Computed values

* CsLi(NH2)2 [P6222]: r2SCAN field gradient Vzz (Cs) 12.1 ×10²¹ V/m², field gradient's asymmetry (Cs) 0.14, quadrupole coupling size (Cs) 1.00 MHz, highest NQR line (Cs) 0.214 MHz, field gradient Vzz (Li) 0.152 ×10²¹ V/m², field gradient's asymmetry (Li) 0.58
* LiAcCd2O4 [Cmcm]: r2SCAN field gradient Vzz (Li) 0.03 ×10²¹ V/m², field gradient's asymmetry (Li) 0.46, quadrupole coupling size (Li) 0.029 MHz, highest NQR line (Li) 0.015 MHz, field gradient Vzz (Cd) -7.02 ×10²¹ V/m², field gradient's asymmetry (Cd) 0.44
* Nb2Rh9Cu [P4/mmm]: r2SCAN field gradient Vzz (Nb) -0.79 ×10²¹ V/m², field gradient's asymmetry (Nb) 0.00, quadrupole coupling size (Nb) 6.13 MHz, highest NQR line (Nb) 1.02 MHz, field gradient Vzz (Cu) 0.76 ×10²¹ V/m², field gradient's asymmetry (Cu) 0.00
* Pd8AgBi2 [Immm]: r2SCAN field gradient Vzz (Ag) -0.86 ×10²¹ V/m², field gradient's asymmetry (Ag) 0.32, field gradient Vzz (Bi) -14.4 ×10²¹ V/m², field gradient's asymmetry (Bi) 0.42, quadrupole coupling size (Bi) 147 MHz, highest NQR line (Bi) 24.1 MHz
* ZnIn14Ga [Cmmm]: r2SCAN field gradient Vzz (Zn) 1.30 ×10²¹ V/m², field gradient's asymmetry (Zn) 0.06, quadrupole coupling size (Zn) 3.82 MHz, highest NQR line (Zn) 1.15 MHz, field gradient Vzz (Ga) 1.39 ×10²¹ V/m², field gradient's asymmetry (Ga) 0.16
* LiYbBi [Pnma]: r2SCAN+rVV10 field gradient Vzz (Li) 0.03 ×10²¹ V/m², field gradient Vzz (Bi) 11.5 ×10²¹ V/m², field gradient's asymmetry (Bi) 0.35, quadrupole coupling size (Bi) 118 MHz, highest NQR line (Bi) 19.4 MHz
* TlGaZrBr6 [P-31c]: r2SCAN+rVV10 field gradient Vzz (Tl) 2.13 ×10²¹ V/m², field gradient's asymmetry (Tl) 0.00, field gradient Vzz (Ga) 0.72 ×10²¹ V/m², field gradient's asymmetry (Ga) 0.00, quadrupole coupling size (Ga) 2.96 MHz, highest NQR line (Ga) 1.48 MHz
* ScMn2Pd5 [I4/mmm]: r2SCAN field gradient Vzz (Sc) -0.43 ×10²¹ V/m², field gradient's asymmetry (Sc) 0.00, quadrupole coupling size (Sc) 2.28 MHz, highest NQR line (Sc) 0.489 MHz, field gradient Vzz (Mn) -1.87 ×10²¹ V/m², field gradient's asymmetry (Mn) 0.00
* NiPt3Ge2 [Ibam]: r2SCAN field gradient Vzz (Ni) -2.13 ×10²¹ V/m², field gradient's asymmetry (Ni) 0.29, quadrupole coupling size (Ni) 8.34 MHz, highest NQR line (Ni) 4.23 MHz, field gradient Vzz (Ge) -7.31 ×10²¹ V/m², field gradient's asymmetry (Ge) 0.43
* LaAg2O4 [I41/a]: r2SCAN field gradient Vzz (O) 10.2 ×10²¹ V/m², field gradient's asymmetry (O) 0.93, quadrupole coupling size (O) 6.32 MHz, highest NQR line (O) 1.69 MHz
* HfSe2S [P21/m]: r2SCAN+rVV10 field gradient Vzz (Hf) 6.53 ×10²¹ V/m², field gradient's asymmetry (Hf) 0.53, quadrupole coupling size (Hf) 532 MHz, highest NQR line (Hf) 111 MHz, field gradient Vzz (S) -1.79 ×10²¹ V/m², field gradient's asymmetry (S) 0.93
* Ti4NiSi [P4/mcc]: r2SCAN field gradient Vzz (Ti) 1.26 ×10²¹ V/m², field gradient's asymmetry (Ti) 0.48, quadrupole coupling size (Ti) 7.53 MHz, highest NQR line (Ti) 1.58 MHz, field gradient Vzz (Ni) -0.99 ×10²¹ V/m², field gradient's asymmetry (Ni) 0.00
* Ca2CrRhO6 [P21/c]: r2SCAN+U field gradient Vzz (Ca) -2.16 ×10²¹ V/m², field gradient's asymmetry (Ca) 0.50, quadrupole coupling size (Ca) 2.14 MHz, highest NQR line (Ca) 0.446 MHz, field gradient Vzz (Cr) 3.21 ×10²¹ V/m², field gradient's asymmetry (Cr) 0.54
* BiFeO3 [R-3]: r2SCAN+U field gradient Vzz (O) 7.76 ×10²¹ V/m², field gradient's asymmetry (O) 0.52, quadrupole coupling size (O) 4.80 MHz, highest NQR line (O) 1.37 MHz
* Nb2VB6 [P6/mmm]: r2SCAN field gradient Vzz (Nb) 5.25 ×10²¹ V/m², field gradient's asymmetry (Nb) 0.02, quadrupole coupling size (Nb) 40.6 MHz, highest NQR line (Nb) 6.77 MHz, field gradient Vzz (V) -1.36 ×10²¹ V/m², field gradient's asymmetry (V) 0.05
* VRh8Ga2 [C2/m]: r2SCAN field gradient Vzz (V) -0.70 ×10²¹ V/m², field gradient's asymmetry (V) 0.63, quadrupole coupling size (V) 0.882 MHz, highest NQR line (V) 0.181 MHz, field gradient Vzz (Ga) -3.35 ×10²¹ V/m², field gradient's asymmetry (Ga) 0.29